First-principles data

Calculations on the reaction O-SnCl3* + NH3 → O-SnCl2(NH2)* + HCl (co-reactant's ligand exchange; following O-H* + SnCl4 → O-SnCl3* + HCl; the grafted Sn is bonded to one O of the surface) on (101) surface of α-cristobalite SiO2 with 4.9 Q³ silanols per nm² (1.63 nm² cell) with r²SCAN+rVV10 (remark: charges from the smooth valence density) yield a q_Bader(reacting O) at the TS of -1.47 e, a q_Bader(reacting Sn) at the TS of 2.17 e, a q_Bader(reacting Cl) at the TS of -0.53 e and a q_Bader(reacting N) at the TS of -1.37 e.

Calculations on the reaction O-H* + O-TiF3* → (O)2TiF2* + HF (later ligand exchange; following O-H* + TiF4 → O-TiF3* + HF; the grafted Ti is bonded to one O and one OH of the surface) on hydroxylated anatase TiO2(001), with 4.7 terminal OH per nm² (1.28 nm² cell) with r²SCAN+rVV10 yield a net Bader charge of the reacting O atom at the saddle point of -1.19 e, a net Bader charge of the reacting H atom at the saddle point of 0.68 e, a net Bader charge of the reacting Ti atom at the saddle point of 2.40 e and a net Bader charge of the reacting F atom at the saddle point of -0.72 e.

With r²SCAN+rVV10, we obtain for the reaction O-H* + O-InMe2* → (O)2InMe* + CH4 (later ligand exchange; following O-H* + InMe3 → O-InMe2* + CH4; the grafted In is bonded to one O and one OH of the surface) on monoclinic HfO2(-111) bearing 2.3 terminal OH and 2.3 bridging OH per nm² (hydroxylated) (1.31 nm² cell) (remark: charges from the smooth valence density) a q_Bader(reacting O) at the TS of -1.24 e, a q_Bader(reacting H) at the TS of 0.43 e, a q_Bader(reacting In) at the TS of 1.55 e and a q_Bader(reacting C) at the TS of -0.39 e.

Calculations on the reaction H2O(g) → OH* + H* (dissociative adsorption) at the two atoms of one dimer (bare C and bare C) on otherwise H-saturated diamond(001)-2×1 slab (1.01 nm² cell) with r²SCAN+rVV10 yield a net Bader charge of the reacting O atom at the saddle point of -1.07 e and a net Bader charge of the reacting H atom at the saddle point of 0.55 e.

With r²SCAN+rVV10, we obtain for the etch step *Ga + *OH + HBr(g) → *Ga-Br + H2O(g) (HBr turning OH into H2O; once the site has reacted with 1 HBr) on pristine β-Ga2O3(010) (1.37 nm² cell) (remark: the surface is metastable, as it has a lower form; charges from the smooth valence density) a net Bader charge on the O atom involved in the reaction at the transition state of -1.28 e, a net Bader charge on the Br atom involved in the reaction at the transition state of -0.34 e and a net Bader charge on the H atom involved in the reaction at the transition state of 0.36 e.